Simulation summary

Within r²SCAN+rVV10, the reaction HfI4 → HfI3* + I* at a full inhibitor layer of acetic acid (bound by AcOH → C2H3O2* + ½ H2; 7.4 per nm²), less one molecule per cell, on bare W(110) (1.48 nm² cell) (remark: the inhibitors move aside, over an unknown barrier) is found to have a r‡(Hf–I) for the reacting atoms of 4.11 angstrom and a r‡(I–W) for the reacting atoms of 2.79 angstrom.